Computed values

crystal & symmetry & system & functional & cleavage energy [J/m²] \\
\hline
ScSbSeTe$_{2}$ & R3m, rhombohedral & isolated sheet, layer count 2 & PBE+D3(BJ) & 0.75 \\